Simulation summary

| crystal | system | theory | remark | C_Q (e²qQ/h) of ¹¹⁵In [MHz] | asymmetry parameter η of the electric field gradient tensor |
|---|---|---|---|---|---|
| low-density non-crystalline InGaZnO4 (mass density 4.75 g/cm³) | In atom (bonded to 5 O; 3.92 Å from the defect) at an O vacancy (charge 0; the missing O was bonded to 1 In, 2 Ga and 1 Zn; nearest metals Ga at 1.6 Å, In at 2.1 Å, Ga at 2.2 Å, Zn at 2.5 Å and Ga at 2.9 Å) | DFT-r2SCAN | such values missed their lab check, which had only other elements; a learned potential made the glass | -189 | 0.84 |